Simulation summary

We ran ωB97X-D3(BJ) on gaseous C6HF5 (name: pentafluorobenzene) and found that its Hirshfeld net atomic charge on each fluorine is -0.05 e, its lowest Hirshfeld net atomic charge for carbon with no bonded hydrogen neighbour is 0.04 e, its maximum Hirshfeld charge on a single C atom with no attached H is 0.05 e and its stockholder (Hirshfeld) charge on the CH group is 0.01 e. We ran ωB97X-D3(BJ) on gaseous C2F5COF (name: pentafluoropropionyl fluoride) and found that its Hirshfeld net atomic charge on each fluorine is -0.06 e, its least positive carbon partial atomic charge (Hirshfeld) is 0.11 e, its most positive stockholder (Hirshfeld) charge of any C atom is 0.21 e and its Hirshfeld atomic charge of O is -0.19 e. We ran ωB97X-D3(BJ) on gaseous C5F12 (name: perfluoropentane) and found that its Hirshfeld net atomic charge on each fluorine is -0.07 e, its least positive carbon partial atomic charge (Hirshfeld) is 0.13 e and its most positive stockholder (Hirshfeld) charge of any C atom is 0.22 e. We ran ωB97X-D3(BJ) on gaseous C2HF5⁺ (doublet, cation of: pentafluoroethane) and found that its Hirshfeld net atomic charge on each fluorine is 0.06 e, its stockholder (Hirshfeld) charge on the CH group is 0.40 e, its Hirshfeld net atomic charge of the C with no bonded H neighbors is 0.34 e, its per-atom F Hirshfeld spin population is 0.10, its Hirshfeld Nα − Nβ for the CH group is 0.30 and its Hirshfeld atomic spin population of the C with no bonded H neighbors is 0.25.